DFT results

Q: What does GGA-PBEsol give for Nb5As4Se (P-6m2, #187)?
A: The net spin moment is 0.00 μB/atom.

Q: What does r²SCAN+U give for Co2Ga2GeO8 (C2/m)?
A: The E_form is -1.71 eV atom⁻¹.

Q: What does r²SCAN give for Bi2Y6CsTe5 (P3m1, #156)?
A: The E_form is -1.45 eV atom⁻¹.

Q: What does r²SCAN+rVV10 give for Sb2AsSe (Cm, #8)?
A: The volume per atom is 26.1 Å3/atom.

Task: estimate the r²SCAN+U result for Mo4CoMgO8 (F-43m, #216) (temperature: 300).
Answer: four-phonon scattering fraction for heat-carrying modes at room temperature from the Boltzmann transport equation with r2SCAN+U 26.0 % and phonon mean free path at 50% cumulative lattice thermal conductivity at room temperature (BTE, r2SCAN+U) 119.6 nm

Task: estimate the Boltzmann equation in PET-MAD, on a structure that the potential relaxed and DFT didn't result for AlScB2O6 (R-3, #148) (temperature: 300).
Answer: proportion of lattice thermal conductivity due to interband phonon tunnelling at room temperature (Boltzmann transport, machine-learned interatomic potential) 2.14 %, Γ_4ph/Γ_total of heat-carrying modes (300 K, BTE, ML potential) 3.1 %, Λ50 at room temperature (phonon BTE, MLIP) 36.0 nm, a-axis lattice thermal conductivity at room temperature (BTE, machine-learned potential) 19.82 W m⁻¹ K⁻¹, MLIP-based phonon thermal conductivity in the b direction at room temperature from Boltzmann transport theory 19.82 W m⁻¹ K⁻¹ and lattice thermal conductivity along [001] at room temperature obtained by solving the BTE with MLIP force constants 18.82 W m⁻¹ K⁻¹

Task: estimate the r²SCAN result for MgB2N2 (R-3m) (carriers: holes, per-atom: 0.05).
Answer: r2SCAN superconducting transition temperature at a doping of 0.05 holes per atom 3.6 K, Tc (anisotropic, r2SCAN, 0.05 holes/atom) 3.8 K, λ (r2SCAN, 0.05 holes/atom) 0.41 and ω_log (r2SCAN, 0.05 holes/atom) 66.4 meV

Q: What does HSE give for KNaSnSi3As6 (C2/c)?
A: The calculated min. direct gap is 1.48 eV.